Simulation summary

| Formula | Case | Theory | Remark | Nuclear quadrupole coupling constant C_Q of ¹⁷O [MHz] | Asymmetry η_Q of the quadrupole coupling tensor |
|---|---|---|---|---|---|
| low-density a-InGaZnO4 (ρ = 4.75 g/cm³) | O atom (bonded to 1 In, 2 Ga and 1 Zn; 2.88 Å from the defect) at an O vacancy holding one H (charge +1; as H on metal; the missing O was bonded to 2 Ga and 1 Zn; nearest metals Zn at 2.0 Å, Ga at 2.5 Å, Ga at 3.3 Å, In at 3.6 Å and In at 3.7 Å) | DFT (r2SCAN) | such values missed their lab check; a learned potential made the glass; includes a lasting rearrangement of the glass | 1.15 | 0.16 |